At the DFT-PBEsol level, diffusion of the interstitial C along the coincidence interface of RuAl(110) with Ti-terminated TiN(111) (13:21 coincidence cell, rotation angle 11.3°, TiN strained by 1.7% and -1.2%) (remark: the same calculation in r2SCAN missed its lab check; an idealized interface) shows an activation energy for migration along [001] of 2.40 eV, an activation energy for migration along [1-10] of 2.40 eV, an excess migration barrier over bulk for the easiest direction of 0.68 eV and a migration barrier in the easiest direction minus the bulk's, plus the segregation energy of -1.05 eV.
At the PBEsol on r²SCAN geometries level, migration of the antimony interstitial in orthorhombic titanium monosilicide (TiSi) (space group Pnma, no. 62) (lattice constants b < c < a) (remark: not checked against measurements) shows an E_m along [100] of 2.13 eV, a migration barrier in all three dimensions of 3.07 eV, a highest saddle-point energy along the Sb diffusion path relative to bulk Sb of 7.67 eV, a true interstitial energy above the ground-state configuration on a host lattice site of 2.41 eV and a diffusion barrier between interstitial sites, excluding paths that rest on a host atom's site of 0.66 eV.
At the RPBE on r²SCAN geometries level, iridium diffusion by exchange with a vacancy in hexagonal vanadium aluminium carbide (V2AlC) (space group P63/mmc, no. 194) (replacing aluminum, with an aluminum-site vacancy as its partner) (remark: not checked against measurements; activation energies built on it missed their lab check) shows an E_m in the (001) plane of 1.08 eV and an E_saddle,max (solute hops) − E_min (solute–vacancy pair) of 1.08 eV.
According to PBEsol on r²SCAN geometries, germanium diffusion by exchange with a vacancy in cubic ruthenium monoaluminide (RuAl) (space group Pm-3m, no. 221) (initial configuration Ge on Ru site plus V(Ru), ground-state pair has Ge shifted to the Al site) (remark: not checked against measurements; an upper bound; activation energies built on it missed their lab check) has a migration barrier in all three dimensions of 2.39 eV and an E_saddle,max (solute hops) − E_min (solute–vacancy pair) of 1.72 eV.
At the RPBE level, diffusion of the N vacancy along the Σ7 (321)[-111] symmetric tilt grain boundary in rock-salt TiN (remark: not checked against measurements) shows an activation energy for migration along [-111] of 2.22 eV, an activation energy for migration along [1-45] of 2.22 eV, an excess migration barrier over bulk for the easiest direction of -1.11 eV and a migration barrier in the easiest direction minus the bulk's, plus the segregation energy of -1.40 eV.
At the optB86b-vdW on r²SCAN geometries level, Fe migration by the interstitial mechanism in ZrN (space group Fm-3m) (remark: not checked against measurements) shows a migration barrier in all three dimensions of 0.16 eV and a highest saddle-point energy along the Fe diffusion path relative to bulk Fe of 6.44 eV.
According to DFT-PBEsol, diffusion of the pair of substitutional B and a vacancy on Si sites along the Σ3 (111)[1-10] symmetric tilt grain boundary in fluorite NiSi2 (remark: not checked against measurements) has an activation energy for migration along [1-10] of 1.27 eV, an activation energy for migration along [11-2] of 1.27 eV, an excess migration barrier over bulk for the easiest direction of -0.15 eV and a migration barrier in the easiest direction minus the bulk's, plus the segregation energy of 0.70 eV.
At the RPBE on r²SCAN geometries level, Ge migration by the interstitial mechanism in Nb4N3 (space group I4/mmm) (remark: not checked against measurements; a lower path may be missing) shows an E_m in the (001) plane of 3.74 eV, an E_m (3D), upper bound of 5.33 eV and a highest saddle-point energy along the Ge diffusion path relative to bulk Ge of 7.35 eV.